1. monoclinic In$_{6}$AlAs$_{2}$P$_{5}$ [Cm, no. 8]: SevenNet-0 (machine-learned potential) Debye temperature from elastic constants 273.9 K
2. orthorhombic La$_{6}$GePb$_{2}$ [Amm2, no. 38]: SevenNet-l3i5 (machine-learned potential) (remark: doubtful) formation enthalpy -0.58 eV/atom
3. orthorhombic NaS [Cmce, no. 64]: vdW-DF-cx hole conductivity effective mass (directional harmonic mean) 1.540 m0
4. cubic Na3SbSe4 [I-43m], at 1.5 GPa: GW (G0W0@PBE) calculated minimum direct energy gap 1.906 eV
5. monoclinic Ca$_{2}$ZrPbO$_{6}$ [P2$_{1}$/c, no. 14], in the unit cell of Sr$_{2}$ZrPbO$_{6}$: r²SCAN nearest-neighbor distance averaged over all atoms 2.197 angstrom, mean bond length between the Ca site and its 8 nearest neighbours 2.654 angstrom
6. tetragonal MoCrIr$_{6}$ [P4/mmm, no. 123]: r²SCAN magnetic moment 0.28 Bohr magnetons per atom
7. BaAl2ZrO6 [P21/c], at 10 GPa: HSE06 calculated minimum direct energy gap 5.716 eV
8. monoclinic C$_{26}$H$_{20}$N$_{2}$O$_{4}$Se$_{4}$ [C2/c, no. 15], in the unit cell of C$_{26}$H$_{20}$N$_{2}$O$_{4}$S$_{4}$: DD-PBE0 calculated electronic band gap 2.07 eV
9. tetragonal Ba$_{3}$CaAg$_{4}$Se$_{2}$Te$_{2}$F$_{4}$ [I4mm, no. 107]: SevenNet-l3i5 (machine-learned potential) formation enthalpy -2.00 eV/atom
10. orthorhombic TaTiRu$_{2}$ [Pmma, no. 51], (010)-plane biaxial strain: +1.5%: AM05 N(E) within ~0.2 eV of E$_{F}$ 0.646 states/eV per atom
11. orthorhombic GeH$_{3}$Cl [Cmc2$_{1}$, no. 36], under 1 GPa pressure: DD-r2SCANH calculated minimum direct energy gap 7.782 eV
12. Ga5AlN2P4 [P3m1]: PET-MAD-S 1.6 (machine-learned potential) (remark: without LO-TO splitting) highest-frequency Γ mode without LO–TO splitting 646 cm^-1
13. monoclinic BaV$_{3}$O$_{8}$ [P2$_{1}$/m, no. 11]: BEEF-vdW max. atomic spin moment m$_{s}$ 0.790 μ_B
14. monoclinic BaTi$_{2}$InO$_{6}$ [Cm, no. 8], in the unit cell of BaTi$_{2}$AlO$_{6}$: MS-PBEl max. atomic spin moment m$_{s}$ 0.767 μ_B
15. BaSrAg2O8 [P1], on the lattice of BaSrCu2O8: LAK calculated electronic band gap 0.95 eV
16. ZrTiTa2Hf4Ge4 [Pmm2]: GGA-PBEsol average volume per atom 18.0 Å³/atom